{"compound": "CaMgIn", "space_group": "P6̄2m", "system": "(101̄0)-oriented surface, 6.9 Å film", "method": "HSE06", "calculated band gap [eV]": 0.00}
{"compound": "Ti3TaC2N2", "space_group": "R-3m", "system": "(11-20) surface, 7.6 Å film", "method": "r2SCAN", "density of states within about 0.2 eV of the Fermi level [states/eV per atom]": 0.394}
{"compound": "Mg₂AuZn₃", "space_group": "R3̄m", "method": "HSE06", "bulk modulus [GPa]": 80}
{"compound": "GdCuO3", "space_group": "Pnma", "method": "r2SCAN", "calculated band gap [eV]": 0.34}
{"compound": "ordered Si₀.₅Ge₀.₅", "space_group": "Cm", "system": "(010)-oriented surface, 7.9 Å film, hydrogen-capped", "method": "HSE06@PBE", "calculated band gap [eV]": 1.83, "experimental value": "Si0.5Ge0.5 (alloy, amorphous): optical gap = 1.43 eV (film, hydrogenated a-Si,Ge:H, about 50 at.% Ge, magnetron sputtered, Tauc plot)"}
{"compound": "chalcopyrite CuInS₂", "space_group": "I4̄2d", "system": "substitutional titanium on the copper site (Ti_Cu), 10% Ti", "method": "HSE06", "remark": "doubtful", "calculated widest gap near the Fermi level [eV]": 0.779, "experimental value": "undoped CuInS2 (chalcopyrite, I-42d): band gap = 1.5 eV (298 K)"}
{"compound": "ZrGeO₄", "space_group": "C2/c", "method": "HSE06", "calculated widest gap near the Fermi level [eV]": 5.770, "calculated gap between filled and empty levels [eV]": 5.770}
{"compound": "Hf₆MnSn₂", "space_group": "P6̄2m", "method": "rVV10", "density of states within about 0.4 eV of the Fermi level [states/eV per atom]": 0.883}
{"compound": "LiBa₅Nb₄O₁₅", "space_group": "R3̄m", "system": "substitutional nitrogen on the oxygen site (N_O) (site 1 of 3), 1 in 15", "method": "PBEsol", "substitution energy [eV]": 2.92}
{"compound": "In2F3", "space_group": "C2/m", "method": "AM05", "volume [Å³ per atom]": 18.9}
{"compound": "Mg2FeRh4Ge", "space_group": "P4/mmm", "system": "neutral Rh-on-Mg antisite (site 1 of 2), 32-atom cell", "method": "r2SCAN", "density of states within about 0.4 eV of the Fermi level [states/eV per atom]": 0.330, "spin polarisation near the Fermi level [%]": -6.37, "net spin moment of the cell [μB]": 18.07, "largest spin moment on one atom [μB]": 3.560}
{"compound": "KRb2SnPbCl8", "space_group": "P-1", "method": "TM", "remark": "doubtful: the average over energy may be far from the value at the Fermi level itself, and can even change the other way", "density of states within about 0.4 eV of the Fermi level [states/eV per atom]": 0.214}